| crystal | symmetry | functional | result |
|---|---|---|---|
| In2PdMg4 | Cmmm, #65 | r2SCAN | interband ε2 at 0.5 eV 79; interband ε2 at 0.75 eV 61; interband ε2 at 1 eV 55; interband ε2 at 1.25 eV 31; interband ε2 at 1.5 eV 20; interband ε2 at 2 eV 22 |
| AuPt4Pd2 | C2/m, #12 | r2SCAN | interband ε2 at 3 eV 9.9; interband ε2 at 5 eV 4.6 |